DFT results

PBE0-D3(BJ)//ωB97X-D3(BJ) run on e + Ga(NCO)2 → NCO + Ga(NCO)+ + 2e (dissociative ionization, gas phase) (remark: not checked against measurements) finished: thermodynamic threshold energy at 0 K = 11.82 eV
PBE0-D3(BJ)//ωB97X-D3(BJ) run on gas-phase dissociative ionization e⁻ + Rh(hfac)(cod) → Rh(cod) + hfac⁺ (rearranged) + 2 e⁻, cod: 1,5-cyclooctadiene, hfac: hexafluoroacetylacetonato (remark: not checked against measurements) finished: thermodynamic threshold energy at 0 K = 14.70 eV